Computed values

According to PBE+D3(BJ), zinc-blende GaP in F-43m ((001) plane strained biaxially by +2.4%) has an electron band mass of 0.32 m_0. In experiments on unstrained GaP (zincblende, F-43m), the electron mass is 0.35 m_e.
At the PBE+D3(BJ) level, BaCO$_3$ in R3m (+4.5% strain along the [0001] axis, no transverse cell relaxation) shows an electron band mass of 0.83 m_0.
According to DFT (PBEsol), Al$_2$GaAs$_2$Sb in I-4m2 has an electron band mass of 0.07 m_0.
At the DFT-LDA level, cubic perovskite CsCdF3 in Pm-3m shows an electron band mass of 0.39 m_0.
According to PBE+D3(BJ), wurtzite BP (at p = 2 GPa) has an electron band mass of 0.34 m_0. When BP (zincblende, F-43m) at ambient pressure is measured, the electron mass is 0.67 m_e (300 K).
According to DFT-LDA, rock-salt ZnO in Fm-3m (at 6 GPa) has an electron band mass of 0.20 m_0. When ZnO (hexagonal, P63mc) at ambient pressure is measured, the electron mass is 0.27 m_e (300 K).
At the DFT-LDA level, rock-salt CaS in Fm-3m shows an electron band mass of 0.38 m_0.
According to DFT (PBE), TiSiC$_2$ in P-4m2 ((110) plane strained biaxially by +2%) (remark: doubtful: the gap is so narrow that the bands may be inverted) has an electron band mass of 0.49 m_0.